DFT results

LaGa2Al (C2/m) by r²SCAN → nearest-neighbour spacing d(Ga–Ga) 2.49 angstrom, Ga–Al nearest-neighbor distance 2.58 angstrom, La–Ga nearest-neighbor distance 3.14 angstrom